{"formula": "Sr4AgCuO8", "sg": "No. 12", "case": "-1.5% biaxial strain in the (001) plane", "xc": "GGA-PBE", "lattice parameter along the a axis [Å]": 12.85, "unit-cell parameter b [Å]": 3.963, "lattice constant c [Å]": 8.056, "D_calc [g/cc]": 5.507, "average distance from each atom to its closest neighbor [Å]": 2.102, "distance from oxygen to the closest atom in its first coordination shell [Å]": 1.939}
{"formula": "YSc2InN4", "sg": "No. 25", "xc": "GGA-PBE", "lattice parameter along the a axis [Å]": 3.304, "unit-cell parameter b [Å]": 4.677, "lattice constant c [Å]": 6.596, "D_calc [g/cc]": 5.695, "average distance from each atom to its closest neighbor [Å]": 2.284}
{"formula": "Pb2BiTaO6", "sg": "No. 25", "xc": "r²SCAN+rVV10", "lattice parameter along the a axis [Å]": 3.923, "unit-cell parameter b [Å]": 7.936, "lattice constant c [Å]": 5.312, "D_calc [g/cc]": 9.041, "average distance from each atom to its closest neighbor [Å]": 2.084}
{"formula": "Hf3GeO8", "sg": "No. 215", "case": "-2% biaxial strain in the (111) plane", "xc": "GGA-PBE", "lattice parameter along the a axis [Å]": 5.034, "D_calc [g/cc]": 9.593, "average distance from each atom to its closest neighbor [Å]": 1.954, "distance from hafnium to the closest atom in its first coordination shell [Å]": 2.051, "maximum first-shell Hf–neighbour separation r_max [Å]": 2.439, "out-of-plane strain normal to (111) [%]": 2.382}